DFT results

r2SCAN+rVV10 run on CdI8Na6 (space group #225) finished: theoretical least direct gap with spin-orbit coupling = 2.68 eV
DFT-r2SCAN run on Cd2NaO4Tl (space group #139) finished: theoretical least direct gap with spin-orbit coupling = 1.19 eV
DFT-r2SCAN run on O11P2W2 (space group #11) finished: theoretical least direct gap with spin-orbit coupling = 2.78 eV
r2SCAN+rVV10 run on CuScSb2S5 (space group Cmc21) finished: theoretical least direct gap with spin-orbit coupling = 0.95 eV
DFT-r2SCAN run on CaO3Te (space group #14) finished: theoretical least direct gap with spin-orbit coupling = 3.60 eV
r2SCAN+rVV10 run on Br6I2Po (space group #15) finished: theoretical least direct gap with spin-orbit coupling = 0.74 eV
r2SCAN+rVV10 run on Ca2PbSe4Sr (space group #10) finished: theoretical least direct gap with spin-orbit coupling = 2.25 eV
DFT-r2SCAN run on Bi6Ca5Cl12O8 (space group #71) finished: theoretical least direct gap with spin-orbit coupling = 3.41 eV
r2SCAN+rVV10 run on AgLiTe4Tl2 (space group #82) finished: theoretical least direct gap with spin-orbit coupling = 0.18 eV
DFT-r2SCAN run on PbAu2S4 (space group I41/a) finished: theoretical least direct gap with spin-orbit coupling = 0.51 eV
DFT-r2SCAN run on Ba5I2O12 (space group #62) finished: theoretical least direct gap with spin-orbit coupling = 3.51 eV
DFT-r2SCAN run on BBaF10Ta (space group #13) finished: theoretical least direct gap with spin-orbit coupling = 6.55 eV